Calculated properties

1. 4H-SiC, defect pair of a substitutional vanadium impurity at the Si site and a substitutional P impurity at the C site, 4H, q = +1, Cs (nearly C_3v): HSE06 at r2SCAN's lattice mean distance from P to 3 Si neighbours (for the defect's P) 2.166 Å